First-principles data

With PBEsol, we obtain for K2GeCl6 in I4/m a shear modulus (Hill average) of 5.35 GPa, a Young's modulus (Hill average) of 14.25 GPa, an elastic constant C11 of 25.27 GPa, an elastic constant C12 of 6.18 GPa and an elastic constant C13 of 11.37 GPa.

With PBEsol, we obtain for tetragonal Mg4CdSSe4 in I-4m2, no. 119 a shear modulus (Hill average) of 15.44 GPa, a Young's modulus (Hill average) of 42.01 GPa, an elastic constant C11 of 76.47 GPa, an elastic constant C12 of 31.11 GPa and an elastic constant C13 of 44.49 GPa.

With SevenNet-0 (machine-learned potential), we obtain for Lu2Mn3NiGe4 in C222 a shear modulus (Hill average) of 30.02 GPa, a Young's modulus (Hill average) of 82.60 GPa, a highest zone-centre vibration of the computed cell of 279.6 cm⁻¹, an energy of mixing from LuMn2Ge2 and LuNi2Ge2 in the I4/mmm structure of 4.159 meV/atom, a Poisson's ratio (Hill average) of 0.376 and a longitudinal speed of sound in a polycrystal of 4.128 km/s.

With PET-OMat-S (machine-learned potential), we obtain for hexagonal Al2NiAgTi2 in P-6m2, no. 187 a shear modulus (Hill average) of 50.09 GPa, a Young's modulus (Hill average) of 132.0 GPa, an elastic constant C11 of 225.4 GPa, an elastic constant C12 of 92.34 GPa, an elastic constant C13 of 81.65 GPa and an elastic constant C33 of 148.4 GPa.

With MACE-MPA-0 (machine-learned potential), we obtain for tetragonal Cu3RhHf2 in P4mm, no. 99 a shear modulus (Hill average) of 52.63 GPa, a Young's modulus (Hill average) of 139.3 GPa, an elastic constant C11 of 164.5 GPa, an elastic constant C12 of 128.1 GPa, an elastic constant C13 of 89.99 GPa and an elastic constant C33 of 239.7 GPa.

Calculations on cubic NiPt7 in Fm-3m, no. 225 with PET-OMat-S (machine-learned potential) yield a shear modulus (Hill average) of 54.34 GPa, a Young's modulus (Hill average) of 150.7 GPa, an elastic constant C11 of 268.4 GPa, an elastic constant C12 of 198.3 GPa, an elastic constant C44 of 72.89 GPa and a Poisson's ratio (Hill average) of 0.387.

With PBEsol, we obtain for cubic Ru2ZrSi in Fm-3m, no. 225 a shear modulus (Hill average) of 107.6 GPa, a Young's modulus (Hill average) of 281.0 GPa, an elastic constant C11 of 424.3 GPa, an elastic constant C12 of 149.0 GPa and an elastic constant C44 of 91.24 GPa.

Calculations on rhombohedral Cu4MgS3Te2 in R3m, no. 160 with MACE-MPA-0 (machine-learned potential) yield a shear modulus (Hill average) of 11.73 GPa, a Young's modulus (Hill average) of 32.88 GPa, an elastic constant C11 of 69.28 GPa, an elastic constant C12 of 48.40 GPa, an elastic constant C13 of 40.60 GPa and an elastic constant C33 of 114.2 GPa.

Calculations on tetragonal CuPt4 in I4/m, no. 87 with EAM (force field) yield a shear modulus (Hill average) of 73.70 GPa, a Young's modulus (Hill average) of 202.8 GPa, an elastic constant C11 of 353.2 GPa, an elastic constant C12 of 221.9 GPa, an elastic constant C13 of 240.3 GPa and an elastic constant C33 of 342.5 GPa.

Calculations on cubic IrZrLiGe in F-43m, no. 216 with PET-OMat-S (machine-learned potential) yield a shear modulus (Hill average) of 67.80 GPa, a Young's modulus (Hill average) of 176.3 GPa, an elastic constant C11 of 202.4 GPa, an elastic constant C12 of 119.5 GPa, an elastic constant C44 of 94.34 GPa and a Poisson's ratio (Hill average) of 0.300.

Calculations on trigonal W3TaTi2 in P3m1, no. 156 with EAM (force field) yield a shear modulus (Hill average) of 85.87 GPa, a Young's modulus (Hill average) of 223.0 GPa, an elastic constant C11 of 319.4 GPa, an elastic constant C12 of 123.5 GPa, an elastic constant C13 of 107.6 GPa and an elastic constant C33 of 343.4 GPa.

With MACE-MPA-0 (machine-learned potential), we obtain for orthorhombic CuNiBa2 in Amm2, no. 38 (remark: doubtful: it relaxed to a cell whose proportions differ from the given one's by over 8%) a shear modulus (Hill average) of 8.47 GPa, a Young's modulus (Hill average) of 20.42 GPa, a Poisson's ratio (Hill average) of 0.205, a longitudinal speed of sound in a polycrystal of 2.163 km/s, a transverse speed of sound in a polycrystal of 1.317 km/s and an elastic Debye temperature of 134.0 K.